AuSb2 (Pa-3, #205), (001) surface, film 10.0 angstroms in thickness by PBE → WF 4.15 eV
FeB-type YPt, (010) surface, film 4.5 angstroms in thickness by PBEsol → WF 3.56 eV